Calculated properties

gas-phase reaction GaBr3(NHMe2) → GaBr3 + HNMe2 by r2SCAN-D4//PBE0-D3(BJ) (remark: this method missed its lab check) => bond strength as the dissociation enthalpy at T = 298 K 146.2 kJ/mol
the gas-phase reaction S(OH)2 → S(OH) + OH by ωB97M(2)//PBE0-D3(BJ) (remark: not checked against measurements) => bond strength as the dissociation enthalpy at T = 298 K 312.3 kJ/mol